{"formula": "GaAl4As4P", "sg": "I-4m2", "xc": "PET-OMat-S (machine-learned potential)", "bulk modulus [GPa]": 68}
{"formula": "ScPd2CuGa2", "sg": "P-3m1", "xc": "DFT-PBEsol", "bulk modulus [GPa]": 128}
{"formula": "rock salt titanium(III) nitride", "observed": "bulk modulus 288 GPa (rock salt (B1))", "xc": "DFT-PBEsol", "bulk modulus [GPa]": 301}
{"formula": "ordered HgS0.5Se0.5", "sg": "P63mc, no. 186", "xc": "Stillinger-Weber (force field)", "bulk modulus [GPa]": 59}
{"formula": "Pd5Ni", "sg": "P4/mmm, no. 123", "xc": "SevenNet-0 (machine-learned potential)", "bulk modulus [GPa]": 168}
{"formula": "Ta2NbTi3C3", "sg": "P3m1", "xc": "PET-OMat-S (machine-learned potential)", "bulk modulus [GPa]": 176}
{"formula": "BaEuIr2Ge6", "sg": "Amm2, no. 38", "xc": "MACE-MPA-0 (machine-learned potential)", "bulk modulus [GPa]": 81}
{"formula": "Hf2PdAu3", "sg": "P4mm, no. 99", "xc": "PET-OMAD-S (machine-learned potential)", "bulk modulus [GPa]": 165}
{"formula": "BaPbSe2", "sg": "P63/mmc", "xc": "MACE-MPA-0 (machine-learned potential)", "bulk modulus [GPa]": 41}
{"formula": "TaW2N3", "sg": "Cm, no. 8", "xc": "DFT-PBEsol", "bulk modulus [GPa]": 390}
{"formula": "Cu2ZnBr4", "sg": "I-42m, no. 121", "xc": "MACE-MPA-0+D3(BJ) (machine-learned potential)", "bulk modulus [GPa]": 23}
{"formula": "CsKRb2Mg4P4", "sg": "I4mm, no. 107", "xc": "DFT-PBEsol", "bulk modulus [GPa]": 27}
{"formula": "Sc3Pb", "sg": "Pm-3m", "xc": "DFT-PBEsol", "bulk modulus [GPa]": 65}
{"formula": "VFeF6", "sg": "R-3", "xc": "DFT-PBEsol", "bulk modulus [GPa]": 14}
{"formula": "Co4Ir2Ni3", "sg": "C2/m, no. 12", "xc": "DFT-PBEsol", "bulk modulus [GPa]": 204}
{"formula": "Sr4PtAu", "sg": "P4/mmm", "xc": "DFT-HSE06", "bulk modulus [GPa]": 29}
{"formula": "hcp elemental barium", "case": "hexagonal close-packed starting structure", "observed": "Ba (Im-3m): bulk modulus 9.61 GPa (298 K)", "xc": "PET-OMAD-S (machine-learned potential)", "bulk modulus [GPa]": 7}
{"formula": "NiAsSe", "sg": "Pmn21, no. 31", "xc": "DFT-PBEsol", "bulk modulus [GPa]": 120}
{"formula": "Mg2Cd2S3Se", "sg": "R3m, no. 160", "xc": "PET-OMat-S (machine-learned potential)", "bulk modulus [GPa]": 51}
{"formula": "AlB3P2As2", "sg": "Cmm2", "xc": "PET-OMat-S (machine-learned potential)", "bulk modulus [GPa]": 117}
{"formula": "Cr2CSn", "sg": "P63/mmc, no. 194", "xc": "DFT-HSE06", "remark": "doubtful", "bulk modulus [GPa]": 119}
{"formula": "Cs2RuBr6", "sg": "Fm-3m, no. 225", "xc": "DFT-PBEsol", "bulk modulus [GPa]": 12}
{"formula": "Ti3Co2Cu", "sg": "P-3m1, no. 164", "xc": "DFT-PBEsol", "bulk modulus [GPa]": 174}
{"formula": "Al6P5As", "sg": "Pmm2, no. 25", "xc": "DFT-PBEsol", "bulk modulus [GPa]": 84}
{"formula": "Mg2GaGe", "sg": "Amm2, no. 38", "xc": "PET-MAD-S 1.6 (machine-learned potential)", "bulk modulus [GPa]": 57}
{"formula": "TaV3N4", "sg": "Cmm2, no. 35", "xc": "SevenNet-l3i5 (machine-learned potential)", "bulk modulus [GPa]": 298}
{"formula": "TiIn3", "sg": "I4/mmm, no. 139", "xc": "PET-OMAD-S (machine-learned potential)", "bulk modulus [GPa]": 82}
{"formula": "HfTiZr6Pd4", "sg": "I4mm, no. 107", "xc": "PET-OMat-S (machine-learned potential)", "bulk modulus [GPa]": 119}
{"formula": "AuAg2Zn", "sg": "P4/mmm", "xc": "DFT-HSE06", "bulk modulus [GPa]": 105}
{"formula": "TiNbMo4", "sg": "F-43m, no. 216", "xc": "DFT-PBEsol", "bulk modulus [GPa]": 224}
{"formula": "ordered Si0.5Ge0.5", "sg": "P-3m1, no. 164", "xc": "DFT-r2SCAN", "bulk modulus [GPa]": 84}
{"formula": "Ca2LaTaO6", "sg": "R-3, no. 148", "xc": "DFT-PBEsol", "bulk modulus [GPa]": 133}